First-principles data

| formula | system | method | remark | ⁶⁷Zn NMR quadrupolar coupling parameter C_Q [MHz] |
|---|---|---|---|---|
| InGaZnO4 (amorphous) | Zn atom (bonded to 5 O; to 4 O without the defect; 2.71 Å from the defect) at interstitial H (charge +1; as a hydroxyl; nearest metals Zn at 2.2 Å, Zn at 2.4 Å, Zn at 2.7 Å, In at 2.7 Å and In at 2.9 Å) | LAK on r²SCAN geometries | such values missed their lab check; a learned potential made the glass | -13.4 |
| amorphous In-Zn oxide (In:Zn = 1:3) | Zn atom (bonded to 3 O and 1 H; to 4 O without the defect; 1.68 Å from the defect) at an O vacancy holding one H (charge -1; as H on metal; the missing O was bonded to 4 Zn; nearest metals Zn at 1.3 Å, Zn at 1.7 Å, Zn at 1.7 Å, Zn at 2.8 Å and In at 3.3 Å) | LAK on r²SCAN geometries | such values missed their lab check; a learned potential made the glass; it may ionize in a larger cell; metals trap two of the electrons, and in HSE06 such forms are almost never as stable as charge +1; includes a lasting rearrangement of the glass | 10.2 |